elementary step Ti(cyclo-CCHCHCHCHCH)(C$_{6}$H$_{6}$)* → Ti(C$_{6}$H$_{6}$)* + cyclo-CCHCHCHCHCH* on Ti$_{5}$Si$_{3}$(0001) (Si/Ti-terminated)
functional: RPBE//rev-vdW-DF2
remark: the program warned about an electronic state; a much lower path may exist
forward activation barrier from the adsorbed reactant: 1.00 eV

MoBr$_{4}$* → MoBr$_{3}$* + Br* on the Si-terminated (10-11) surface of hexagonal MoSi$_{2}$
functional: optB88-vdW//rev-vdW-DF2
remark: the same calculation in rev-vdW-DF2 missed its lab check; the surface itself rearranges; it probably has a faster way to split
forward activation barrier from the adsorbed reactant: 0.12 eV
energy of the activated complex relative to the reactant in the gas phase: -3.00 eV

reaction Cu(P(CH3)3)(Cp)* → Cu(Cp)* + P(CH3)3* on Cu(111)
functional: optB88-vdW//rev-vdW-DF2
remark: the same calculation in rev-vdW-DF2 missed its lab check
forward activation barrier from the adsorbed reactant: 0.40 eV
energy of the activated complex relative to the reactant in the gas phase: -1.47 eV

SiH$_{3}$N(CH$_{3}$)$_{2}$* dissociation to SiH$_{2}$N(CH$_{3}$)$_{2}$* + H* on the (111) face of Si-terminated CoSi$_{2}$ carrying 1.8 PF$_{3}$ per nm², surface cell area 1.12 nm²
functional: optB88-vdW//rev-vdW-DF2
remark: the same calculation in rev-vdW-DF2 missed its lab check on clean surfaces' barriers
forward activation barrier from the adsorbed reactant: 0.56 eV

loss of one H atom from adsorbed N$_{2}$H$_{4}$ to the Ru(0001) surface, leaving NH$_{2}$NH* and H*, at a CH$_{2}$CHCH$_{2}$ precoverage of 2.9 per nm², surface cell area 1.02 nm²
functional: RPBE//rev-vdW-DF2
forward activation barrier from the adsorbed reactant: 0.79 eV
E$_{a}$,rev (from separately adsorbed products): 1.46 eV
TS energy shift, covered minus clean surface, gas-referenced: 0.65 eV

reaction Cu(acac)2* → Cu(CH$_{3}$C(O)CHC(CH$_{2}$)O)(acac)* + H* on Al-terminated θ-CuAl$_{2}$(001) precovered with 5.5 C$_{2}$H$_{5}$ per nm², 1.83 nm² cell, acac: acetylacetonate
functional: r2SCAN+rVV10//rev-vdW-DF2
remark: the same calculation in rev-vdW-DF2 missed its lab check on clean surfaces' barriers; the surface itself rearranges; the layer rearranges into a higher form than its reference, and a lower one may exist; an adsorbed state may be short-lived; it may split as it lands
forward activation barrier from the adsorbed reactant: 1.49 eV

cleavage of NH$_{3}$* into NH$_{2}$* and H* on CsCl-structured RuSi(110) with Ru/Si termination and 10.3 preadsorbed Si per nm², surface cell area 0.97 nm²
functional: r2SCAN+rVV10//rev-vdW-DF2
remark: the same calculation in rev-vdW-DF2 missed its lab check on clean surfaces' barriers
forward activation barrier from the adsorbed reactant: 0.30 eV
E$_{a}$,rev (from separately adsorbed products): 0.74 eV
energy of the activated complex relative to the reactant in the gas phase: -0.51 eV
TS energy shift, covered minus clean surface, gas-referenced: -1.03 eV

the reaction TaF5* → TaF4* + F* on Al-terminated Al3Ta(110) precovered with 17.2 Al per nm², 1.4 nm² cell
functional: optB88-vdW//rev-vdW-DF2
remark: the same calculation in rev-vdW-DF2 missed its lab check on clean surfaces' barriers
forward activation barrier from the adsorbed reactant: 0.23 eV
energy of the activated complex relative to the reactant in the gas phase: -0.78 eV
TS energy shift, covered minus clean surface, gas-referenced: 1.45 eV

HfSi(210) surface reaction SiHI$_{2}$* → SiI$_{2}$* + H* (Si-terminated slab, cell edges b < c < a)
functional: optB88-vdW//rev-vdW-DF2
remark: the same calculation in rev-vdW-DF2 missed its lab check; an adsorbate has partly split
forward activation barrier from the adsorbed reactant: 0.54 eV

fluorine transfer to the surface (TiF$_{4}$* → TiF$_{3}$* + F*) on Si-terminated C54-TiSi$_{2}$(111) with an initial I adatom density of 5.9 nm⁻², surface cell area 1.36 nm²
functional: optB88-vdW//rev-vdW-DF2
remark: the same calculation in rev-vdW-DF2 missed its lab check on clean surfaces' barriers; the layer has a lower arrangement that the search missed; the surface itself rearranges; a lower path, on which other bonds change too, may exist; DFT didn't follow the whole path
forward activation barrier from the adsorbed reactant: 1.78 eV
energy of the activated complex relative to the reactant in the gas phase: 1.37 eV
TS energy shift, covered minus clean surface, gas-referenced: 1.56 eV

reaction Mo((CH3)3CN)2(N(CH3)2)2* → Mo((CH3)3CN)2(CH3NCH2)(N(CH3)2)* + H* on Mo(321) precovered with 7.8 H per nm², surface cell area 1.67 nm²
functional: r2SCAN+rVV10//rev-vdW-DF2
remark: the same calculation in rev-vdW-DF2 missed its lab check on clean surfaces' barriers
forward activation barrier from the adsorbed reactant: 0.72 eV
energy of the activated complex relative to the reactant in the gas phase: -4.01 eV

the reaction Co(CO)4* → Co(CO)3* + CO* on Co/Si-terminated CoSi(100) precovered with 12.8 H per nm², 1.17 nm² cell
functional: optB88-vdW//rev-vdW-DF2
remark: the same calculation in rev-vdW-DF2 missed its lab check on clean surfaces' barriers; the layer rearranges into a higher form than its reference, and a lower one may exist; it may split as it lands; further bonds break past the saddle
forward activation barrier from the adsorbed reactant: 0.21 eV

reaction HfCpCl3* → HfCpCl2* + Cl* on Hf/N-terminated HfN(100)
functional: optB88-vdW//rev-vdW-DF2
remark: the same calculation in rev-vdW-DF2 missed its lab check
forward activation barrier from the adsorbed reactant: 0.30 eV
energy of the activated complex relative to the reactant in the gas phase: -3.37 eV

Si(CH$_{3}$)$_{3}$* fragmentation step giving Si(CH$_{3}$)$_{2}$* + CH$_{3}$* on an Pt(111) slab
functional: r2SCAN+rVV10//rev-vdW-DF2
remark: the same calculation in rev-vdW-DF2 missed its lab check
forward activation barrier from the adsorbed reactant: 0.34 eV

cleavage of SiH$_{3}$Cl* into SiH$_{2}$Cl* and H* on the (111) face of Ni/Si-terminated NiSi predosed with 1.9 acac per square nanometre, 1.54 nm² cell, acac: acetylacetonate
functional: rev-vdW-DF2
remark: this method missed its lab check on clean surfaces' barriers; getting through the layer probably has a higher barrier
forward activation barrier from the adsorbed reactant: 0.08 eV
E$_{a}$,rev (from separately adsorbed products): 1.00 eV
energy of the activated complex relative to the reactant in the gas phase: -0.38 eV

decomposition of surface-bound SiCl$_{4}$ to surface-bound SiCl$_{3}$ and Cl on Si-terminated Mo$_{3}$Si(110) bearing an Cl precoverage of 4.4 per nm², surface cell area 1.35 nm²
functional: r2SCAN+rVV10//rev-vdW-DF2
remark: the same calculation in rev-vdW-DF2 missed its lab check on clean surfaces' barriers; DFT didn't follow the whole path
forward activation barrier from the adsorbed reactant: 0.31 eV
E$_{a}$,rev (from separately adsorbed products): 1.55 eV

the reaction CH3CCHC(CH3)O* → CH3CCHCCH3* + O* on Al-terminated NiAl(100)
functional: RPBE//rev-vdW-DF2
remark: a lower path, on which other bonds change too, may exist
forward activation barrier from the adsorbed reactant: 0.51 eV

reaction Rh(MeCp)(chd)* → Rh(cyclo[C(CH2)CHCHCHCH])(chd)* + H* on Rh(211), chd: 1,3-cyclohexadiene
functional: rev-vdW-DF2
remark: this method missed its lab check; an adsorbate's ring lies on the surface, and has nearly left its metal
forward activation barrier from the adsorbed reactant: 0.46 eV

elementary reaction in which adsorbed [CH$_{3}$][N]1[Si]2[N]([CH$_{3}$])[C]12[CH$_{3}$] forms adsorbed cyclo[C(CH$_{3}$)(NCH$_{3}$)N(CH$_{3}$)Si] on Ni(111)
functional: RPBE//rev-vdW-DF2
remark: further bonds break past the saddle; the top lies below the separated reactants or products
forward activation barrier from the adsorbed reactant: 0.66 eV

the reaction SiBr2CH3* → SiBrCH3* + Br* on Si-terminated ZrSi2(021) (axes c < a < b)
functional: optB88-vdW//rev-vdW-DF2
remark: the same calculation in rev-vdW-DF2 missed its lab check; the saddle has no imaginary mode on a rigid slab; further bonds break past the saddle
forward activation barrier from the adsorbed reactant: 0.33 eV

Si$_{3}$H$_{8}$* → SiH$_{3}$SiH$_{2}$* + SiH$_{3}$* on Si-terminated NiSi$_{2}$(111) with 15.6 preadsorbed Si atoms/nm², surface cell area 1.15 nm²
functional: r2SCAN+rVV10//rev-vdW-DF2
remark: the same calculation in rev-vdW-DF2 missed its lab check on clean surfaces' barriers
forward activation barrier from the adsorbed reactant: 1.09 eV
energy of the activated complex relative to the reactant in the gas phase: 0.64 eV
TS energy shift, covered minus clean surface, gas-referenced: 0.28 eV

reaction Al(C2H5)3* → Al(C2H5)2* + C2H5* on Al-terminated γ-TiAl(110) precovered with 6.6 C2H5 per nm², surface cell area 1.37 nm²
functional: rev-vdW-DF2
remark: this method missed its lab check on clean surfaces' barriers; the surface itself rearranges; an adsorbed state may be short-lived; the barrier may be too high, as the path starts above the reactants' lowest state; the saddle has no imaginary mode on a rigid slab; the layer rearranges into a higher form than its reference, and a lower one may exist; may include a further rebuilding of the surface
forward activation barrier from the adsorbed reactant: 3.08 eV

dissociation of adsorbed OH into adsorbed H and O on the Si-terminated (112) surface of tetragonal WSi$_{2}$ precovered with 14.5 O per nm², surface cell area 1.24 nm²
functional: RPBE//rev-vdW-DF2
remark: the surface itself rearranges; the layer rearranges into a higher form than its reference, and a lower one may exist; the layer has a lower arrangement that the search missed; the layer rearranges into a lower form than its reference; may include a further rebuilding of the surface
forward activation barrier from the adsorbed reactant: 2.25 eV

SiCl$_{4}$* → SiCl$_{3}$* + Cl* on Si-terminated IrSi(011) (b < a < c) with 10.2 P nm⁻² preadsorbed, surface cell area 1.57 nm²
functional: rev-vdW-DF2
remark: this method missed its lab check on clean surfaces' barriers; DFT didn't follow the whole path
forward activation barrier from the adsorbed reactant: 0.66 eV
energy of the activated complex relative to the reactant in the gas phase: 0.31 eV